DFT results

formula & case & method & remark & solute-induced increase in specific grain boundary resistance [fΩ m²] & resistance–area product (RA) [fΩ m²] & average electron reflection coefficient [%] & Landauer conductance per unit cross-sectional area [×10¹⁵ S/m²] \\
\hline
Si-decorated Σ13(510)/[001] STGB in bcc-Mo & interstitial, 3.95 solute atoms per nm² & LAK + Landauer transport & the same calculation in r2SCAN missed its lab check on pure metals' clean boundaries; may not be converged & 0.308 & 0.933 & 52.7 & 0.5649 \\